First-principles data

* α-quartz SiO2, nearest-neighbor F_O–Sn_Si pair, C1 geometry, q = +1: RPBE at r²SCAN's lattice F–Si bond length at the defect 1.610 Å
* anatase-type TiO2 with a clean exposed (101) plane, ordered monolayer of the carboxylic acid C13H26O2 (R-COOH → RCOO* + H*, R = dodecyl, H* on a surface anion): r²SCAN+rVV10 on rev-vdW-DF2 geometries (remark: not checked against measurements; a small difference, which magnifies errors) ΔE per added molecule (2.58 → 3.45 molecules/nm², ΔE < 0 favorable) -2.3 eV, ΔE per added molecule (3.45 → 5.17 molecules/nm², ΔE < 0 favorable) -2.1 eV
* O_i defect in amorphous In-Ga-Zn oxide, cation ratio In:Ga:Zn = 1:1:4, per-site values, averaged: HSE06 (remark: a learned potential made the glass; not checked against measurements, and a related check on crystals missed; the RPA puts such levels lower in energy) (0/−2) charge transition level below the CBM 1.03 eV
* the reaction TiH(NH2)F* → Ti(NH2)F* + H* on N/Ti-terminated TiN(100): rev-vdW-DF2 (remark: this method missed its lab check) reaction barrier measured from the adsorbed reactant 1.17 eV